Calculated properties

| crystal | symmetry | system | functional | average distance d_avg from Zn to the 4 nearest atoms [Å] | average distance d_avg from Cd to the 4 nearest atoms [Å] |
|---|---|---|---|---|---|
| ZnCdTaN3 | Cm, no. 8 | (1,1) superlattice | r2SCAN | 2.091 | 2.245 |